Simulation summary

r2SCAN+rVV10 run on K2Mg2Si2O7 (10-10) (P-31m), 4.4 Å thin film finished: surface energy γ = 1.11 J/m²
DFT-r2SCAN run on RuIrCo4 (Amm2), (010) surface, 7.8 Å film (remark: doubtful: it includes the strain energy of another functional's geometry) finished: surface energy γ = 2.59 J/m²
PET-OMat-S (machine-learned potential) run on V3Mn2Al2 (10-11) (R-3m), 3.5 Å thin film finished: surface energy γ = 2.56 J/m²
PET-MAD-S 1.6 (machine-learned potential) run on TaCu (100) (P4/nmm), 11.1 Å thin film finished: surface energy γ = 2.48 J/m²
DFT-r2SCAN run on Fe8Si (110) (I4/mmm), 10.3 Å thin film (remark: doubtful: it includes the strain energy of another functional's geometry) finished: surface energy γ = 0.44 J/m²
DFT-r2SCAN run on AuAg6Zn2 (C2/m), (110) surface, 11.4 Å film finished: surface energy γ = 1.08 J/m²
vdW-DF run on AuAg8 (I4/mmm), (100) surface, 17.2 Å film (remark: doubtful: it includes the strain energy of another functional's geometry) finished: surface energy γ = 0.97 J/m²
DFT-r2SCAN run on RbCuFCl2 (100) (I4/mcm), 7.3 Å thin film finished: surface energy γ = 0.24 J/m²
DFT-HSE06 run on K2HOBr (P21/m), (010) surface, 6.3 Å film finished: surface energy γ = 0.25 J/m²
PET-OMat-S (machine-learned potential) run on Ru2PtNiAl4 (110) (P4/mmm), 8.5 Å thin film finished: surface energy γ = 1.77 J/m²
rMS-RPBEl run on SrAu2Sn2 (100) (P4/nmm), 9.3 Å thin film (remark: doubtful: it includes the strain energy of another functional's geometry) finished: surface energy γ = 0.60 J/m²
DFT-PBEsol run on Pt8Ni (001) (I4/mmm), 5.8 Å thin film finished: surface energy γ = 2.28 J/m²
PET-OMat-S (machine-learned potential) run on MoZn3 (111) (Pm-3m), 4.4 Å thin film finished: surface energy γ = 1.49 J/m²
DFT-HSE06 run on YIrSn (001) (Pnma), 4.0 Å thin film (remark: doubtful: it includes the strain energy of another functional's geometry) finished: surface energy γ = 1.22 J/m²
DFT-r2SCAN run on V3Cr3Ge2 (10-10) (R32), 9.4 Å thin film finished: surface energy γ = 2.81 J/m²
DFT-PBEsol run on IrCo4Ni2 (11-20) (R3m), 5.1 Å thin film finished: surface energy γ = 2.75 J/m²
DFT-HSE06 run on Cs2PdI2Cl4 (100) (I4/mmm), 4.0 Å thin film finished: surface energy γ = 0.12 J/m²
DFT-HSE06 run on Ba2NiGe (11-20) (R3m), 4.3 Å thin film (remark: doubtful: it includes the strain energy of another functional's geometry) finished: surface energy γ = 0.50 J/m²
DFT-PBEsol run on FrPbSb (010) (C2/m), 9.2 Å thin film finished: surface energy γ = 0.32 J/m²
DFT-r2SCAN run on MgCuP (10-10) (P63mc), 6.8 Å thin film finished: surface energy γ = 1.27 J/m²
MACE-MPA-0 (machine-learned potential) run on TlSbO4 (010) (Cmmm), 10.8 Å thin film finished: surface energy γ = 0.30 J/m²
DFT-PBEsol run on Cs2PbCl2Br2 (100) (I4/mmm), 8.4 Å thin film finished: surface energy γ = 0.13 J/m²
DFT-r2SCAN run on Pt2NiAg (11-20) (R-3m), 4.1 Å thin film finished: surface energy γ = 1.85 J/m²
DFT-r2SCAN run on NbCoP (10-10) (P-62m), 20.8 Å thin film finished: surface energy γ = 2.68 J/m²
DFT-HSE06 run on TaMo6 (11-20) (R-3), 11.8 Å thin film (remark: doubtful: it includes the strain energy of another functional's geometry) finished: surface energy γ = 3.50 J/m²
OFR2 run on La3Pt2Si4 (110) (C2/m), 7.8 Å thin film (remark: doubtful: it includes the strain energy of another functional's geometry) finished: surface energy γ = 1.31 J/m²
DFT-PBEsol run on BaSi2 (P4332), (001) surface, 5.0 Å film finished: surface energy γ = 0.79 J/m²
N12 run on LaSb2 (100) (P4/nmm), 4.5 Å thin film finished: surface energy γ = 0.71 J/m²
DFT-PBEsol run on Cs2PbCl6 (P-3m1), (10-10) surface, 6.3 Å film finished: surface energy γ = 0.10 J/m²
optPBE-vdW run on Ti2N2S (010) (Cmc21), 8.9 Å thin film (remark: doubtful: it includes the strain energy of another functional's geometry) finished: surface energy γ = 1.30 J/m²
DFT-HSE06 run on SrRuAlO6 (11-20) (P312), 10.0 Å thin film (remark: doubtful: it includes the strain energy of another functional's geometry) finished: surface energy γ = 0.49 J/m²
DFT-r2SCAN run on Nb2Rh3Zn (P4/mmm), (110) surface, 6.1 Å film finished: surface energy γ = 2.27 J/m²